Calculations on a (100)-oriented surface of trirutile-type NiTa$_{2}$O$_{6}$ (7.1 Å slab) with HSE12s yield an ionization potential of 9.11 eV.
Calculations on a (11-20)-oriented surface of trigonal RaCd$_{2}$As$_{2}$ [P-3m1] (6.8 Å slab) with HSE06 yield an ionization potential of 3.98 eV.
With AM05, we obtain for a two-dimensional crystal of ordered Sb$_{2}$Se$_{0.5}$Te$_{2.5}$ an ionization potential of 4.84 eV.
Calculations on a (010)-oriented surface of orthorhombic BaHOBr [Pnma] (6.5 Å slab) with HSEsol+SOC yield an ionization potential of 6.54 eV.
With r²SCAN+D3(BJ), we obtain for a sheet of SnSSe [P63mc] (3 layers) (remark: doubtful) an ionization potential of 6.67 eV.
With HSE06, we obtain for the (100) surface of LiSrBi [P4/nmm] (4.8 Å film) an ionization potential of 3.17 eV.
With HSE06, we obtain for a neutral P vacancy defect in a sheet of CaPS$_{3}$ (supercell size: 40 atoms) (remark: doubtful) an ionization potential of 4.99 eV.
Calculations on a (100)-oriented surface of tetragonal Y$_{2}$MnAsO$_{8}$ [I-4m2] (10.6 Å slab) with r²SCAN+rVV10 yield an ionization potential of 6.32 eV.
With PBEsol, we obtain for a (111)-oriented surface of cubic Ba$_{2}$MgH$_{6}$ [Fm-3m] (18.4 Å slab) an ionization potential of 3.67 eV.
With PBEsol, we obtain for a (11-20)-oriented surface of rhombohedral Be$_{2}$Zn$_{3}$Se$_{5}$ [R3m] (7.7 Å slab) an ionization potential of 5.82 eV.
Calculations on a (11-20)-oriented surface of hexagonal LiBa$_{2}$CuP$_{2}$ [P-6m2] (8.6 Å slab) with r2SCAN yield an ionization potential of 2.91 eV.
With HISS, we obtain for a (010)-oriented surface of monoclinic K$_{2}$AgAuS$_{2}$ [C2/m] (12.6 Å slab) an ionization potential of 5.51 eV.